DFT results

Crystal, Space group, Theory, Energy of formation [eV per atom]
Li2PtAu, I4/mmm, r²SCAN+rVV10, -0.5
Cs3K2ThP3, C2/m, r²SCAN+rVV10, -0.7
B2AsS, P-3m1, r²SCAN+rVV10, -0.2
KY(SeO3)2, Pnma, r2SCAN meta-GGA, -1.9